{"formula": "beta-Si3N4", "case": "C(N)–C(Si) complex, charge 0, spin 1/2, on the N site with 3 Si at a mean 1.73 Å, about Cs symmetry, nucleus: Si with 3 N at 1.72 to 1.75 Å and 1 C at 1.86 Å, 1.86 Å from the atom with the most spin", "xc": "PBEsol on HSE06 geometries", "remark": "the isotropic part lacks core polarization", "isotropic part of the ²⁹Si hyperfine tensor [MHz]": 32.4, "²⁹Si anisotropic hyperfine parameter b (with A∥ = a + 2b) [MHz]": -1.68}
{"formula": "3C-SiC", "case": "V(Si) defect, 3C polytype, charge -1, spin 3/2, about Td symmetry, nucleus: Si with 4 C at 1.83 to 1.91 Å, 1.83 Å from the atom with the most spin, mean of 12 alike", "xc": "r2SCAN on HSE06 geometries", "remark": "the isotropic part lacks core polarization", "isotropic part of the ²⁹Si hyperfine tensor [MHz]": 8.52, "²⁹Si anisotropic hyperfine parameter b (with A∥ = a + 2b) [MHz]": -0.17}
{"formula": "diamond cubic Si", "sg": "Fd-3m", "case": "Ni on Si's site, charge -2, spin 1, about C3v symmetry, nucleus: Si with 4 Si at 2.33 to 2.36 Å, 3.75 Å from the atom with the most spin, mean of 3 alike", "xc": "r2SCAN on HSE06 geometries", "remark": "the isotropic part lacks core polarization", "isotropic part of the ²⁹Si hyperfine tensor [MHz]": -13.1, "²⁹Si anisotropic hyperfine parameter b (with A∥ = a + 2b) [MHz]": -1.63}
{"formula": "zinc-blende Si0.5Ge0.5", "sg": "F-43m", "case": "Cu(i) defect, an ordered alloy, charge 0, spin 1/2, about Td symmetry, nucleus: Si with 4 Ge at 2.40 Å, 9.9 Å from the atom with the most spin, mean of 12 alike", "xc": "HSE06", "remark": "probably depends on the cell's size; the isotropic part lacks core polarization", "isotropic part of the ²⁹Si hyperfine tensor [MHz]": -4.07, "²⁹Si anisotropic hyperfine parameter b (with A∥ = a + 2b) [MHz]": -0.39}
{"formula": "Si2N2O", "sg": "Cmc21", "case": "N on O's site, charge 0, spin 1/2, about Cs symmetry, nucleus: Si with 1 O at 1.62 Å and 3 N at 1.72 to 1.73 Å, 3.87 Å from the atom with the most spin, mean of 2 alike", "xc": "DD-PBE0 on HSE06 geometries", "remark": "the isotropic part lacks core polarization", "isotropic part of the ²⁹Si hyperfine tensor [MHz]": 1.23, "²⁹Si anisotropic hyperfine parameter b (with A∥ = a + 2b) [MHz]": -0.30}
{"formula": "α-quartz SiO2", "case": "Mg(Si)–F(i) complex, charge -2, spin 1/2, about C1 symmetry, nucleus: Si with 4 O at 1.64 to 1.69 Å and 1 F at 1.77 Å, 1.67 Å from the atom with the most spin", "xc": "DD-PBE0 on HSE06 geometries", "remark": "the isotropic part lacks core polarization", "isotropic part of the ²⁹Si hyperfine tensor [MHz]": 38.1, "²⁹Si anisotropic hyperfine parameter b (with A∥ = a + 2b) [MHz]": -0.92}
{"formula": "ZrSiO4", "sg": "I41/amd", "case": "vacancy of Si, charge -3, spin 1/2, about Cs symmetry, nucleus: Si with 4 O at 1.62 to 1.63 Å, 3.74 Å from the atom with the most spin", "xc": "HSE06", "remark": "this charge is never the stable one; the isotropic part lacks core polarization", "isotropic part of the ²⁹Si hyperfine tensor [MHz]": -24.8, "²⁹Si anisotropic hyperfine parameter b (with A∥ = a + 2b) [MHz]": -2.75}